DFT results

[r²SCAN] atom of antimony in place of silicon at the coincidence boundary between (0001)-oriented ruthenium and the Si-terminated (111) face of CoSi2, substituting on the most compressed Si site, one solute atom per 0.86 nm², matched at 7:13 surface cells, rotated by 5.2°, Ru strained by 2% and 2% (remark: not checked against measurements; an idealized interface, with no sites tried inside the Ru): E_seg relative to a substitutional site in bulk CoSi2 (negative if bound) = 0.48 eV
[transition-state theory on rev-vdW-DF2//r2SCAN+rVV10] bare Co(0001), reaction HfCl4 → HfCl3* + Cl* at a full inhibitor layer of butanethiol (bound by BuSH → C4H9S* + ½ H2; 6.1 per nm²), 1.47 nm² cell, gas at 10 Pa (remark: not checked against measurements; an inhibitor lifts off the surface, over an unknown barrier; from a constrained structure, not a true saddle; includes a rearrangement of the surface; the final products' energy is unknown; with estimated vibrations): base-10 logarithm of the per-site net rate in s⁻¹ at 150 °C, assuming no competing reactions = -28.1, base-10 logarithm of the per-site net rate in s⁻¹ at 250 °C, assuming no competing reactions = -22.8, base-10 logarithm of the per-site net rate in s⁻¹ at 350 °C, assuming no competing reactions = -19.2
[DD-r2SCAN] monoclinic IGZO (space group #10), P_O, cation-ordered structure, O site coordinated by 3 In + 1 Zn (mean distance 2.12 Å), total magnetic moment 1 μB for q = +6 and 0 μB for q = +5 (remark: it has rearranged away from the named sites; one charge is never the lowest (negative U); an unsure charge correction; such values missed their lab check): E_rel (q = +6, from the q = +5 geometry) = 1.06 eV, Huang–Rhys factor S for relaxation in charge state +6 from the geometry of charge state +5 = 42, effective vibrational energy ħΩ of the charge +6 state along the +6/+5 configuration coordinate = 21 meV, E_rel (q = +5, from the q = +6 geometry) = 1.06 eV, Huang–Rhys factor S for relaxation in charge state +5 from the geometry of charge state +6 = 43, effective vibrational energy ħΩ of the charge +5 state along the +6/+5 configuration coordinate = 21 meV
[r²SCAN] CuAu-type In0.5Ga0.5As, In_As, total spin moment of 1 μB in the +1 charge state and 0 μB in the 0 charge state (remark: from an extrapolated curve; such barriers missed their lab check, and real ones can be far lower): Marcus activation energy for electron capture by the defect in charge state +1 = 0.01 eV, Marcus barrier for hole capture in charge state 0 = 0.01 eV
[optB88-vdW//rev-vdW-DF2] reaction TaH3(cyclo[CCHCHCHCH])(Cp)* → TaH3(Cp)* + cyclo[CCHCHCHCH]* on Si-terminated TaSi2(10-12) (remark: this method puts whole depositions too far uphill; the surface itself rearranges): ΔE of reaction with adsorbates at infinite separation = -0.66 eV
[r2SCAN+rVV10] ferroelectric o-phase (Pca21) Hf0.5Zr0.5O2 (001) layer between two grounded Mo (110) contacts, 8 cation planes thick, ordered alloy, bcc Mo strained to fit the film, abrupt single-domain model, polarization counted from cubic fluorite, with 1/2 O added for each outermost cation at its top interface, polarized toward the top interface, planes counted from the interface that the polarization points away from (remark: not checked against measurements): electronic density of states D(EF) in cation layer 1 = 0.10 per eV per cation, electronic density of states D(EF) in cation layer 2 = 0.0063 per eV per cation, electronic density of states D(EF) in cation layer 3 = 0.00032 per eV per cation, electronic density of states D(EF) in cation layer 4 = 2.6e-05 per eV per cation, electronic density of states D(EF) in cation layer 5 = 3.8e-05 per eV per cation, electronic density of states D(EF) in cation layer 6 = 0.00052 per eV per cation
[B2GP-PLYP-D3(BJ)//ωB97X-D3(BJ)] gas-phase dissociative electron attachment e⁻ + SnMe3(iPr) → SnMe2(iPr)⁻ + CH3 (remark: not checked against measurements): thermodynamic threshold energy at 0 K = 1.27 eV
[HSE06 (partly with r2SCAN force constants) + T-matrix and Boltzmann transport] zinc-blende silicon carbide, Ca_C, q = +3, S = 1/2, Ca relaxed off-site, no electron-phonon scattering, defect density 1e20 cm⁻³ (remark: the same calculation in r2SCAN missed its lab check on dopants that give free carriers; the defect's scattering is probably a little low; leaves out scattering by the defect's spin or reorientation; may not be converged in the phonon mesh; from a small supercell, whose images affect the defect strongly): lattice thermal conductivity (T = 300 K, boundary mean free path Λb = 20 nm) = 26.0 W/m-K, lattice thermal conductivity (T = 300 K, boundary mean free path Λb = 100 nm) = 50.5 W/m-K, lattice thermal conductivity (T = 300 K, boundary mean free path Λb = 1000 nm) = 77.9 W/m-K
[PBE0-D3(BJ)//ωB97X-D3(BJ)] gas-phase reaction TiCl4 + cyclo[CH2SiH2CH2SiH2] → Ti(CH2SiH2CH2SiH2Cl)Cl3, second reactant: a molecular model of a carbosilane ring of two Si; surface modeled: a low-k organosilicate (remark: not checked against measurements; another of the model's groups binds in the highest saddle, which may lie too low): 298 K activation enthalpy for the singlet channel measured from the separated-reactant asymptote = 114.8 kJ mol⁻¹
[LDA on r2SCAN+rVV10 geometries] polar o-HfO2 (011) (bulk Pmn2_1, free-standing slab, 5 cation layers), indexing cell: 3.4 × 5.1 × 3.8 Å, surfaces: bare, face naming: by as-cut polarization (remark: not checked against measurements; the film left that phase as it relaxed, and what it became depends on the search): surface excess energy per unit area relative to the parent crystal, averaged over both sides = 1.136 J/m^2, total energy relative to the bulk m-phase (P21/c) = 409.1 meV per cation, vacuum level offset ΔE_vac (positive polar face minus negative polar face) = 0.00 eV
[r2SCAN+rVV10] one Sn atom adsorbed on free-standing monolayer h-BN perforated by a six-atom (one-ring) hole (remark: not checked against measurements; leaving the opening costs more): barrier to cross the sheet from its landing position = 0.01 eV
[PBE0-D3(BJ)//ωB97X-D3(BJ)] gas-phase dissociative ionization e⁻ + Y(MeCp)3 → Y(MeCp)2⁺ + MeCp + 2 e⁻ (remark: not checked against measurements): thermodynamic threshold energy at 0 K = 8.45 eV
[HSE06 on r2SCAN geometries] amorphous In-Ga-Zn oxide (In:Ga:Zn = 10:1:1), O atom (bonded to 3 In and 1 Ga; 3.24 Å from the defect) at interstitial H (charge -1; as H on metal; nearest metals In at 1.8 Å, In at 2.1 Å, In at 2.9 Å, In at 2.9 Å and In at 3.2 Å) (remark: such values missed their lab check; a learned potential made the glass; usually not the lowest form at this charge): oxygen-17 quadrupolar coupling C_Q = 2.11 MHz
[rev-vdW-DF2] Al substituting for one Mo atom at a depth of 1.4 Å in Mo(100): height h of Al above the top atoms of the bare surface = -1.31 Å, shift of Al from its lattice site = 0.13 Å, distance between Al and the closest Mo atom = 2.83 Å, Bader charge of the aluminum atom = 0.65 e, largest atomic displacement in the host lattice = 0.52 Å
[rev-vdW-DF2//r2SCAN+rVV10] fluorinated (010)-oriented beta-phase Ga2O3, fluorine areal density 11.6×10¹⁴ cm⁻², reaction Ga(N2H4)* + N2H4(g) → Ga(N2H4)2* at a top Ga atom (originally bonded to 3 F and 2 O), 1.37 nm² slab cell (remark: not checked against measurements; a state may be metastable; the surface is metastable, as it has a lower form): energy change on ligand uptake = -1.08 eV
[r2SCAN-D4//ωB97X-D3(BJ)] process RuH2(PF3)2(g) + e⁻ → RuH(PF3)2(g) + H⁺(g) + 2e⁻ (remark: not checked against measurements): thermodynamic threshold energy at 0 K = 16.47 eV
[r2SCAN-D4/SMD//B3LYP-D4 with no outer waters] aqueous conversion of [BiF2(OH)(H2O)2] (distorted square pyramidal, singlet) to [BiF2(OH)] (trigonal pyramidal, singlet), H₂O(l) used to balance the equation (remark: not checked against measurements): Gibbs energy change under standard-state conditions at 25 °C = -4.0 kJ mol⁻¹
[r²SCAN] non-crystalline In-Ga oxide of metal composition In:Ga = 1:1, O atom (bonded to 1 In and 2 Ga; 3.16 Å from the defect) at an O vacancy (charge 0; the missing O was bonded to 2 In and 1 Ga; nearest metals In at 1.8 Å, In at 2.3 Å, Ga at 3.0 Å, Ga at 3.1 Å and Ga at 3.3 Å) (remark: not checked against measurements; a learned potential made the glass; with the core hole its sign may differ): initial-state O 1s core-level shift (CLS) from the mean O binding energy in the defect-free film = 0.43 eV, defect-induced initial-state shift in the O 1s binding energy of the same atom = -0.10 eV
[PBE0-D3(BJ)] the gas-phase reaction TaCl4(OiPr) → TaHCl4 + Me2CO (remark: not checked against measurements): enthalpy of reaction at 298 K = 209.2 kJ mol⁻¹, reaction entropy at 298 K and 1 bar = 178 J/(mol K)
[rev-vdW-DF2] 3-layer stack of WSi2N4 in AbBcBbA BcCaCcB CaAbAaC stacking, stacking listed bottom to top, anions in uppercase (remark: not checked against measurements): theoretical VBM–CBM gap = 1.79 eV
[optB88-vdW//rev-vdW-DF2] CH3NC(CH3)NCH2* on Al/Ni-terminated NiAl(110) (remark: the same calculation in rev-vdW-DF2 missed its lab check): ΔE_ads (negative for stable adsorption) = -2.41 eV, ΔE_form with CH4, NH3 and H2 gases as the energy reference = 3.62 eV
[HSE06-D3(BJ)//r2SCAN+rVV10] (2×1)-reconstructed Ge(100) surface with each dimer atom capped by a single H, etch step (*Ge)2GeF2 + HCl(g) → (*Ge)GeClF2 + *GeH (HCl breaking the Ge-Ge back bond; once the site has reacted with 1 HF), A_cell = 1.28 nm² (remark: r2SCAN+rVV10 missed its lab check on barriers): Ea (from the adsorbed state) = 1.95 eV, E(TS) − E(separated reactants) = 1.64 eV, reverse activation energy = 1.79 eV
[rev-vdW-DF2] an adlayer of AlCl on Al/Sc-terminated Al3Sc(111), 1.16 nm² cell (remark: lies above a mixture of thinner and denser layers in rev-vdW-DF2): Φ at 3.4 adsorbates per nm² = 4.38 eV, Φ at 7.7 adsorbates per nm² = 4.96 eV, Φ at 8.6 adsorbates per nm² = 5.32 eV, Bader net charge per adsorbed species (mean) at 8.6/nm² = -0.16 e
[B2GP-PLYP-D3(BJ)//ωB97X-D3(BJ)] gas-phase dissociative electron attachment e⁻ + n-C4H10 → nPr + CH3⁻, parent molecule: butane (remark: not checked against measurements): thermodynamic threshold energy at 0 K = 3.70 eV